Computed values

optB88-vdW//rev-vdW-DF2 predicts that the elementary step CHCHC(C)O* + O* → CCHC(C)O* + OH* on Ru(10-15) (remark: not checked against measurements) has a reaction energy (each species adsorbed separately) of 0.06 eV. r2SCAN+rVV10//rev-vdW-DF2 predicts that the loss of one H atom from adsorbed C<sub>2</sub>H<sub>4</sub> to the Mo(110) surface, leaving CH<sub>2</sub>CH* and H* (remark: not checked against measurements) has a reaction energy (each species adsorbed separately) of -0.52 eV. rev-vdW-DF2//r2SCAN+rVV10 gives the reaction Ru(dmpd)2 → Ru(dmpd)* + dmpd* (Ru(dmpd)2 = bis(2,4-dimethylpentadienyl)ruthenium) on bare W(110) (1.13 nm² cell) (remark: not checked against measurements) a reaction energy (from the separated reactants to the adsorbed products) of -4.90 eV. RPBE//rev-vdW-DF2 gives the loss of one H atom from adsorbed RhH(CO)<sub>2</sub> to the Rh(111) surface, leaving Rh(CO)<sub>2</sub>* and H* (remark: this method puts whole depositions too far uphill) a reaction energy (each species adsorbed separately) of -0.12 eV. rev-vdW-DF2 predicts that the elementary step Hf(NH<sub>2</sub>)Br* → Hf(NH<sub>2</sub>)* + Br* at the Hf/N-terminated (100) surface of HfN (remark: this method puts whole depositions too far uphill; the program warned about an electronic state) has a reaction energy (each species adsorbed separately) of 0.99 eV. rev-vdW-DF2 gives the reaction Ir(Cp)* → Ir(cyclo[CCHCHCHCH])* + H* on Ir(111) (remark: this method puts whole depositions too far uphill) a reaction energy (each species adsorbed separately) of 0.62 eV. r2SCAN+rVV10//rev-vdW-DF2 gives the reaction CH<sub>3</sub>CCH(a) → CH<sub>2</sub>CCH(a) + H(a) on IrSi(011), Si termination, b < a < c axis convention (remark: not checked against measurements) a reaction energy (each species adsorbed separately) of 0.23 eV. HSE06-D3(BJ)//r2SCAN+rVV10 gives the reaction HfCp2Cl2 → Hf(C5H5)2Cl* + Cl* (opening one of the surface's Si-Si bonds; HfCp2Cl2 = dichlorobis(cyclopentadienyl)hafnium) on H-terminated Si(100)-(2×1), one H per surface dimer atom (in-plane cell area 1.18 nm²) (remark: not checked against measurements) a reaction energy (from the separated reactants to the adsorbed products) of -0.16 eV.